{"compound": "Ta3AlC2", "space_group": "P63/mmc", "method": "rev-vdW-DF2", "density of electronic states g(E) within roughly 0.4 eV on either side of the Fermi level [states/eV per atom]": 0.195}